* In$_{3}$Ga$_{5}$Se$_{5}$S$_{3}$ (P3m1), ε$_{biax}$ = -0.75% in the (0001) plane: rVV10 calculated minimum direct energy gap 0.434 eV
* RbMgSbI$_{6}$ (P312), under 8 GPa: DFT (PBEsol) min. optical phonon freq. at Γ (imag. as negative) -45.36 cm⁻¹, direction-averaged optical dielectric constant 6.248, directionally averaged long-wavelength refractive index 2.500, double refraction (n$_{e}$ − n$_{o}$) -0.061
* Sc$_{9}$Hf$_{2}$Zr (Immm): MACE-MPA-0 (machine-learned potential) formation energy per atom 0.07 eV/atom
* Mg$_{2}$Zn$_{3}$Al (R$\bar{3}$m), (0001) in-plane biaxial strain of +1.6%, no out-of-plane cell relaxation: HSE06 hybrid DFT density of states within about 0.2 eV of the Fermi energy 0.276 states/eV per atom, strain energy 4.101 meV/atom, average in-plane stress (σ$_{xx}$ + σ$_{yy}$)/2 (tensile > 0) 2.146 GPa